First-principles data

crystal; symmetry; system; theory; density of states within about 0.2 eV of the Fermi level [states/eV per atom]
SnCu5; R32; shear strain of +1.5% between the [1-100] and [0001] directions; optB88-vdW; 0.278